First-principles data

With DFT-r2SCAN, we obtain for YZn2Al3 (C2/m) a N_4d(EF) of Y in states/(eV·Y atom) of 0.71, a N_3d(EF) of Zn in states/(eV·Zn atom) of 0.012 and a N_3p(EF) of Al in states/(eV·Al atom) of 0.24.

Calculations on monoclinic copper molybdenum selenide CuMo6Se6 (C2/m, No. 12) with r²SCAN+rVV10 yield a N_3d(EF) of Cu in states/(eV·Cu atom) of 0.36, a N_4d(EF) of Mo in states/(eV·Mo atom) of 0.48 and a N_4p(EF) of Se in states/(eV·Se atom) of 0.26.

With DFT-r2SCAN, we obtain for tetragonal Y2Au4CdIn intermetallic (P4/mmm, No. 123) a N_4d(EF) of Y in states/(eV·Y atom) of 0.90, a N_5d(EF) of Au in states/(eV·Au atom) of 0.083, a N_4d(EF) of Cd in states/(eV·Cd atom) of 0.008, a N_5s(EF) of In in states/(eV·In atom) of 0.036 and a N_5p(EF) of In in states/(eV·In atom) of 0.55.

With DFT-r2SCAN, we obtain for CaRu2GeAs (I4mm) a N_3d(EF) of Ca in states/(eV·Ca atom) of 0.34, a N_4d(EF) of Ru in states/(eV·Ru atom) of 0.79, a N_4s(EF) of Ge in states/(eV·Ge atom) of 0.078, a N_4p(EF) of Ge in states/(eV·Ge atom) of 0.21, a N_4s(EF) of As in states/(eV·As atom) of 0.053 and a N_4p(EF) of As in states/(eV·As atom) of 0.21.

Calculations on orthorhombic Sr3Pt4Ga4 intermetallic (Immm, No. 71) with DFT-r2SCAN yield a N_4d(EF) of Sr in states/(eV·Sr atom) of 0.37, a N_5d(EF) of Pt in states/(eV·Pt atom) of 0.28, a N_4s(EF) of Ga in states/(eV·Ga atom) of 0.071 and a N_4p(EF) of Ga in states/(eV·Ga atom) of 0.59.

With r²SCAN+rVV10, we obtain for cubic manganese zirconium chloride MnZr6Cl15 (Im-3m, No. 229) a N_3d(EF) of Mn in states/(eV·Mn atom) of 0.006, a N_4d(EF) of Zr in states/(eV·Zr atom) of 0.14 and a N_3p(EF) of Cl in states/(eV·Cl atom) of 0.007.

With DFT-r2SCAN, we obtain for orthorhombic samarium silver arsenide SmAgAs2 (Pnma, No. 62) a N_5d(EF) of Sm in states/(eV·Sm atom) of 0.088, a N_4d(EF) of Ag in states/(eV·Ag atom) of 0.032, a N_4s(EF) of As in states/(eV·As atom) of 0.012 and a N_4p(EF) of As in states/(eV·As atom) of 0.15.

With DFT-r2SCAN, we obtain for cubic NbCoRuGa intermetallic (F-43m, No. 216) a N_4d(EF) of Nb in states/(eV·Nb atom) of 0.44, a N_3d(EF) of Co in states/(eV·Co atom) of 0.38, a N_4d(EF) of Ru in states/(eV·Ru atom) of 0.33, a N_4s(EF) of Ga in states/(eV·Ga atom) of 0.011 and a N_4p(EF) of Ga in states/(eV·Ga atom) of 0.19.